DFT results

RPBE//rev-vdW-DF2 predicts that Ni(iPr-amd)2 adsorbed on Ni/Si-terminated NiSi(111) precovered with 2.6 Si per nm² (1.54 nm² cell, iPr-amd: N,N'-diisopropylacetamidinate) (remark: the same calculation in rev-vdW-DF2 missed its lab check on clean surfaces; the surface itself rearranges; the layer rearranges into a higher form than its reference, and a lower one may exist; it binds differently on the clean surface) has a shift in adsorption energy vs. the clean surface (positive if weaker) of -0.16 eV.
PBEsol ΔSCF on r2SCAN+rVV10 geometries gives a B atom (bonded to 3 Cl, and to Si of the surface) of intact adsorbed BCl3 on clean C54-TiSi2(001) (adsorbed at an areal density of 0.64/nm²) (remark: not checked against measurements; the thin slab distorts; the surface is metastable, as it has a lower form) a B 1s binding energy shift relative to B bonded to 3 Cl in gas-phase BCl3, with the work function of the adsorbate-free surface added of -4.41 eV.
r2SCAN+rVV10 gives a free-standing (010) film of 6 cation layers cut from monoclinic (P21/c) HfO2 (at -3% biaxial strain, bare) (remark: not checked against measurements) an average bond length of 2-fold coordinated surface O of 1.96 Å, an average net atomic charge (Bader) of surface oxygen with 2 cation neighbors of -1.23 e, an average bond length of 4-fold coordinated surface O of 2.19 Å and an average net atomic charge (Bader) of surface oxygen with 4 cation neighbors of -1.35 e.
HSE06 on r2SCAN geometries gives an In atom (neighbours O at 2.08, 2.17, 2.20 and 2.21 Å; nearest metal In at 3.11 Å; 1.81 Å from the defect) with the most spin in its sphere at an O vacancy (charge +1; the missing O was bonded to 2 In and 2 Ga; nearest metals In at 1.8 Å, Ga at 2.0 Å, In at 2.3 Å, Ga at 2.8 Å and Ga at 3.4 Å) in amorphous indium gallium oxide with an atomic In:Ga ratio of 2:1 (remark: a learned potential made the glass; it may ionize in a larger cell; this form is never the stable one in HSE06) a spin-up minus spin-down s-electron count in the atomic PAW sphere of 0.110 electrons, a l = 1 projected spin population in the atom's PAW augmentation sphere of 0.066 electrons and a d component of the site-projected spin magnetisation (PAW sphere) of 0.005 electrons.
CCSD(T)//ωB97X-D3(BJ) predicts that gaseous OsS (name: osmium monosulfide) (remark: not checked against measurements; a ground state's spin is unsure) has an adiabatic ionization energy (AIE) of 8.32 eV.
HSE06 predicts that interstitial O in amorphous InGaZnO4 of low density (4.75 g/cm³) (at a site where it rests at charge 0 as a peroxide ion, with O bonded to Zn at 2.01 Å, In at 2.25 Å, and O bonded to Ga at 1.90 Å, In at 2.27 Å) (remark: a learned potential made the glass; not checked against measurements, and a related check on crystals missed; a single hole may be bound too weakly; one site in one model; includes a lasting rearrangement of the glass; a lower form of another sort isn't counted) has a (-/0) level's depth below the conduction band minimum of 0.58 eV, a (2-/-) level's depth below the conduction band minimum of 1.40 eV, a (-/0) level relative to the valence band maximum of 2.01 eV and a (2-/-) level relative to the valence band maximum of 1.18 eV.
r2SCAN ΔSCF on r2SCAN+rVV10 geometries predicts that a surface Mo atom (bonded to 10 Mo, and to N and C of the adsorbate; 0.1 Å above the adsorbate-free surface's top heavy atom) beside intact adsorbed 1,2,4-triazole on bare (110)-oriented molybdenum surface (adsorbed at an areal density of 0.89/nm²) (remark: its lab check passed, but had no case like this) has a Mo 3d5/2 core-electron binding energy (CEBE) from E_F on a scale anchored to one measured line of 227.95 eV, a Mo 3d5/2 CLS relative to the substrate component of 0.06 eV, a Mo 3d5/2 core-level shift excluding final-state screening, relative to the same line of the substrate of 0.18 eV and a final-state contribution to the Mo 3d5/2 core-level shift relative to the substrate peak of -0.12 eV.
r2SCAN on HSE06 geometries predicts that v_Si-P_Si in alpha-quartz silica [P3_221] (charge 0, spin 1/2, about C1 symmetry, nucleus: Si with 4 O at 1.61 to 1.62 Å, 3.11 Å from the atom with the most spin) has a N↑ − N↓ in the atom's Voronoi cell of 0.000 electrons.